DFT results

With GLLB-SC, we obtain for hexagonal tungsten(VI) oxide (space group No. 191) a calculated band gap Eg of 2.11 eV. As measured, WO3 (hexagonal, P6/mmm) has an optical gap of 3.17 eV (nanostructure, hydrothermal nanosheet film grown with 20% ethanol, UV-Vis Tauc plot).

With PBE, we obtain for Li4SrSe2Br2 (space group P4/mmm) (-0.75% uniaxial strain along [110]) a calculated band gap Eg of 2.69 eV.